r2SCAN gives Sc4SiN2S (No. 187) an unscreened Drude plasma frequency ħω_p of 3.41 eV, an unscreened plasma energy (minimum over polarisation directions) of 0.84 eV, a ħω of the lowest plasmon of 14.64 eV, a total solar absorptance of an opaque surface of 51 %, a visible light transmission (VLT) through a 10 nm film of 40 % and a width of the hyperbolic region of 0.20 eV.
r2SCAN gives Ag6ZnGa2 (No. 12) an unscreened Drude plasma frequency ħω_p of 6.90 eV, an unscreened plasma energy (minimum over polarisation directions) of 6.24 eV, a Q_LSP (−ε′/ε″) at 633 nm of 1.4, a total solar absorptance of an opaque surface of 20 %, a visible light transmission (VLT) through a 10 nm film of 28 % and a width of the hyperbolic region of 0.00 eV.
r2SCAN predicts that Ba2Ir3AuSn4 (No. 115) has an unscreened Drude plasma frequency ħω_p of 3.68 eV, an unscreened plasma energy (minimum over polarisation directions) of 2.01 eV, a ħω of the lowest plasmon of 11.69 eV, a Q_LSP (−ε′/ε″) at 633 nm of 0.45, a total solar absorptance of an opaque surface of 39 % and a visible light transmission (VLT) through a 10 nm film of 36 %.
r2SCAN predicts that ZrIrPdGa (No. 216) has an unscreened Drude plasma frequency ħω_p of 4.57 eV, a ħω of the lowest plasmon of 14.78 eV, a total solar absorptance of an opaque surface of 47 %, a visible light transmission (VLT) through a 10 nm film of 35 % and an absorptive part ε2 of the interband dielectric function averaged from 800 to 2500 nm of 34.
r2SCAN predicts that ZrTiSbAs (No. 186) has an unscreened Drude plasma frequency ħω_p of 2.25 eV, an unscreened plasma energy (minimum over polarisation directions) of 1.98 eV, a ħω of the lowest plasmon of 18.09 eV, a total solar absorptance of an opaque surface of 48 %, a visible light transmission (VLT) through a 10 nm film of 26 % and a width of the hyperbolic region of 0.00 eV.
r2SCAN+rVV10 predicts that La6TeSe2S3 (No. 12) has an unscreened Drude plasma frequency ħω_p of 3.12 eV, an unscreened plasma energy (minimum over polarisation directions) of 2.00 eV, a ħω of the lowest plasmon of 11.42 eV, a Q_LSP (−ε′/ε″) at 633 nm of 0.88, a total solar absorptance of an opaque surface of 45 % and a visible light transmission (VLT) through a 10 nm film of 75 %.
r2SCAN gives Li2B24C (No. 118) an unscreened Drude plasma frequency ħω_p of 2.51 eV, an unscreened plasma energy (minimum over polarisation directions) of 1.78 eV, a total solar absorptance of an opaque surface of 68 %, a visible light transmission (VLT) through a 10 nm film of 76 %, a width of the hyperbolic region of 0.12 eV and an absorptive part ε2 of the interband dielectric function averaged from 800 to 2500 nm of 9.9.
r2SCAN predicts that Sr2Ga3Al5 (No. 115) has an unscreened Drude plasma frequency ħω_p of 4.24 eV, an unscreened plasma energy (minimum over polarisation directions) of 2.07 eV, a ħω of the lowest plasmon of 12.96 eV, a total solar absorptance of an opaque surface of 40 %, a visible light transmission (VLT) through a 10 nm film of 13 % and a width of the hyperbolic region of 0.26 eV.
r2SCAN gives ZrRhPtGa (No. 119) an unscreened Drude plasma frequency ħω_p of 2.49 eV, an unscreened plasma energy (minimum over polarisation directions) of 1.90 eV, a ħω of the lowest plasmon of 14.39 eV, a total solar absorptance of an opaque surface of 46 %, a visible light transmission (VLT) through a 10 nm film of 16 % and a width of the hyperbolic region of 0.00 eV.
r2SCAN predicts that Sc3SiC (No. 221) has an unscreened Drude plasma frequency ħω_p of 3.15 eV, a ħω of the lowest plasmon of 0.67 eV, an interband threshold energy Eib of 0.85 eV, a width of the transparent region above the plasmon frequency of 0.18 eV, a total solar absorptance of an opaque surface of 55 % and a visible light transmission (VLT) through a 10 nm film of 29 %.
r2SCAN predicts that Mg2Pd3Hg (No. 65) has an unscreened Drude plasma frequency ħω_p of 6.02 eV, an unscreened plasma energy (minimum over polarisation directions) of 5.24 eV, a Q_LSP (−ε′/ε″) at 633 nm of 0.84, a total solar absorptance of an opaque surface of 31 %, a visible light transmission (VLT) through a 10 nm film of 38 % and a width of the hyperbolic region of 0.00 eV.
r2SCAN predicts that BaAg6In4 (No. 174) has an unscreened Drude plasma frequency ħω_p of 5.08 eV, an unscreened plasma energy (minimum over polarisation directions) of 4.73 eV, a ħω of the lowest plasmon of 8.94 eV, a Q_LSP (−ε′/ε″) at 633 nm of 1.1, a total solar absorptance of an opaque surface of 26 % and a visible light transmission (VLT) through a 10 nm film of 33 %.
r2SCAN gives NiRh2 (No. 129) an unscreened Drude plasma frequency ħω_p of 6.97 eV, an unscreened plasma energy (minimum over polarisation directions) of 5.84 eV, a ħω of the lowest plasmon of 8.95 eV, a Q_LSP (−ε′/ε″) at 633 nm of 1.1, a total solar absorptance of an opaque surface of 19 % and a visible light transmission (VLT) through a 10 nm film of 12 %.
r2SCAN predicts that Ca2Ag2Au15 (No. 166) has an unscreened Drude plasma frequency ħω_p of 5.22 eV, an unscreened plasma energy (minimum over polarisation directions) of 4.76 eV, a Q_LSP (−ε′/ε″) at 633 nm of 1.7, a total solar absorptance of an opaque surface of 29 %, a visible light transmission (VLT) through a 10 nm film of 47 % and a width of the hyperbolic region of 0.00 eV.
r2SCAN predicts that SrLaIr4 (F-43m) has an unscreened Drude plasma frequency ħω_p of 3.13 eV, a ħω of the lowest plasmon of 12.66 eV, a Q_LSP (−ε′/ε″) at 633 nm of 0.40, a total solar absorptance of an opaque surface of 33 %, a visible light transmission (VLT) through a 10 nm film of 18 % and an absorptive part ε2 of the interband dielectric function averaged from 800 to 2500 nm of 60.
r2SCAN predicts that YbGa4 (No. 12) has an unscreened Drude plasma frequency ħω_p of 3.52 eV, an unscreened plasma energy (minimum over polarisation directions) of 2.38 eV, a ħω of the lowest plasmon of 13.64 eV, a total solar absorptance of an opaque surface of 36 %, a visible light transmission (VLT) through a 10 nm film of 15 % and a width of the hyperbolic region of 0.00 eV.
r2SCAN predicts that SrPt2In2 (P21/m) has an unscreened Drude plasma frequency ħω_p of 4.60 eV, an unscreened plasma energy (minimum over polarisation directions) of 3.28 eV, a ħω of the lowest plasmon of 10.87 eV, a Q_LSP (−ε′/ε″) at 633 nm of 0.68, a total solar absorptance of an opaque surface of 34 % and a visible light transmission (VLT) through a 10 nm film of 32 %.
r2SCAN gives Zr4C2P (No. 63) an unscreened Drude plasma frequency ħω_p of 2.86 eV, an unscreened plasma energy (minimum over polarisation directions) of 2.46 eV, a ħω of the lowest plasmon of 18.91 eV, a total solar absorptance of an opaque surface of 49 %, a visible light transmission (VLT) through a 10 nm film of 34 % and a width of the hyperbolic region of 0.00 eV.
r2SCAN gives Ba3Mg7In2 (No. 10) an unscreened Drude plasma frequency ħω_p of 3.21 eV, an unscreened plasma energy (minimum over polarisation directions) of 2.27 eV, a ħω of the lowest plasmon of 9.20 eV, a Q_LSP (−ε′/ε″) at 633 nm of 0.38, a total solar absorptance of an opaque surface of 38 % and a visible light transmission (VLT) through a 10 nm film of 31 %.
r2SCAN gives Cu3Au2 (No. 71) an unscreened Drude plasma frequency ħω_p of 7.72 eV, an unscreened plasma energy (minimum over polarisation directions) of 7.54 eV, a Q_LSP (−ε′/ε″) at 633 nm of 1.1, a total solar absorptance of an opaque surface of 22 %, a visible light transmission (VLT) through a 10 nm film of 37 % and a width of the hyperbolic region of 0.00 eV.
r2SCAN predicts that Y2PdAu (No. 11) has an unscreened Drude plasma frequency ħω_p of 3.95 eV, an unscreened plasma energy (minimum over polarisation directions) of 3.15 eV, a ħω of the lowest plasmon of 11.99 eV, a Q_LSP (−ε′/ε″) at 633 nm of 0.54, a total solar absorptance of an opaque surface of 39 % and a visible light transmission (VLT) through a 10 nm film of 39 %.
r2SCAN gives Ca2Ga3Ge (Cm) an unscreened Drude plasma frequency ħω_p of 3.62 eV, an unscreened plasma energy (minimum over polarisation directions) of 3.05 eV, a ħω of the lowest plasmon of 13.51 eV, a total solar absorptance of an opaque surface of 43 %, a visible light transmission (VLT) through a 10 nm film of 20 % and a width of the hyperbolic region of 0.00 eV.
r2SCAN predicts that HfRuGa (P-62m) has an unscreened Drude plasma frequency ħω_p of 3.42 eV, an unscreened plasma energy (minimum over polarisation directions) of 3.26 eV, a ħω of the lowest plasmon of 18.78 eV, a total solar absorptance of an opaque surface of 47 %, a visible light transmission (VLT) through a 10 nm film of 28 % and a width of the hyperbolic region of 0.00 eV.
r2SCAN predicts that Mg5Zn3 (No. 12) has an unscreened Drude plasma frequency ħω_p of 6.36 eV, an unscreened plasma energy (minimum over polarisation directions) of 6.00 eV, a ħω of the lowest plasmon of 11.64 eV, a Q_LSP (−ε′/ε″) at 633 nm of 2.4, a total solar absorptance of an opaque surface of 12 % and a visible light transmission (VLT) through a 10 nm film of 19 %.
r2SCAN gives Hf3Zr4P8 (C2/m) an unscreened Drude plasma frequency ħω_p of 4.89 eV, a ħω of the lowest plasmon of 19.02 eV, a total solar absorptance of an opaque surface of 49 %, a visible light transmission (VLT) through a 10 nm film of 41 %, a width of the hyperbolic region of 0.00 eV and an absorptive part ε2 of the interband dielectric function averaged from 800 to 2500 nm of 13.
r2SCAN gives La5Ni2Ge (I4/mcm) an unscreened Drude plasma frequency ħω_p of 2.36 eV, an unscreened plasma energy (minimum over polarisation directions) of 1.63 eV, a ħω of the lowest plasmon of 11.15 eV, a Q_LSP (−ε′/ε″) at 633 nm of 0.14, a total solar absorptance of an opaque surface of 38 % and a visible light transmission (VLT) through a 10 nm film of 22 %.
r2SCAN predicts that Sr4Mg3Ag2 (No. 12) has an unscreened Drude plasma frequency ħω_p of 3.33 eV, an unscreened plasma energy (minimum over polarisation directions) of 2.91 eV, a ħω of the lowest plasmon of 5.01 eV, a Q_LSP (−ε′/ε″) at 633 nm of 1.3, a total solar absorptance of an opaque surface of 28 % and a visible light transmission (VLT) through a 10 nm film of 48 %.
r2SCAN gives Mg14ZnGa (No. 187) an unscreened Drude plasma frequency ħω_p of 5.77 eV, an unscreened plasma energy (minimum over polarisation directions) of 5.60 eV, a ħω of the lowest plasmon of 11.30 eV, a Q_LSP (−ε′/ε″) at 633 nm of 2.6, a total solar absorptance of an opaque surface of 12 % and a visible light transmission (VLT) through a 10 nm film of 19 %.
r2SCAN gives NbNi4Pt (No. 216) an unscreened Drude plasma frequency ħω_p of 3.19 eV, a Q_LSP (−ε′/ε″) at 633 nm of 0.09, a total solar absorptance of an opaque surface of 34 %, a visible light transmission (VLT) through a 10 nm film of 14 % and an absorptive part ε2 of the interband dielectric function averaged from 800 to 2500 nm of 68.
r2SCAN predicts that LaScGa4 (No. 191) has an unscreened Drude plasma frequency ħω_p of 4.12 eV, an unscreened plasma energy (minimum over polarisation directions) of 3.86 eV, a ħω of the lowest plasmon of 13.96 eV, a total solar absorptance of an opaque surface of 42 %, a visible light transmission (VLT) through a 10 nm film of 21 % and a width of the hyperbolic region of 0.00 eV.
r2SCAN predicts that Cu3Al (No. 123) has an unscreened Drude plasma frequency ħω_p of 9.03 eV, a ħω of the lowest plasmon of 2.20 eV, a width of the transparent region above the plasmon frequency of 0.00 eV, a Q_LSP (−ε′/ε″) at 633 nm of 5.0, a total solar absorptance of an opaque surface of 21 % and a visible light transmission (VLT) through a 10 nm film of 54 %.
r2SCAN gives PdCu3Au7 (No. 156) an unscreened Drude plasma frequency ħω_p of 6.44 eV, an unscreened plasma energy (minimum over polarisation directions) of 5.29 eV, a Q_LSP (−ε′/ε″) at 633 nm of 0.74, a total solar absorptance of an opaque surface of 29 %, a visible light transmission (VLT) through a 10 nm film of 34 % and a width of the hyperbolic region of 0.00 eV.